Calculated properties

Calculations on the Mo_In–F_i pair in bixbyite In2O3 (Ia-3) (charge 0, spin 1, on the In site with 6 O at a mean 2.19 Å, about C1 symmetry, nucleus: In with 6 O at 2.13 to 2.23 Å, 3.4 Å from the atom with the most spin) with r2SCAN on HSE06 geometries yield a ¹¹⁵In nuclear quadrupole coupling constant of 110 MHz and a local spin population from Voronoi analysis of 0.009 electrons.